First-principles data

Q: What does GGA-PBE give for K4H3Br (No. 221)?
A: The polycrystalline transverse sound velocity is 2.305 km s⁻¹ and the Debye temperature Θ_D from the average sound velocity is 246.8 K.

Task: estimate the LDA result for tetragonal BaO2 (No. 139) (at a pressure of 2.5 GPa).
Answer: electron effective mass 0.53 m₀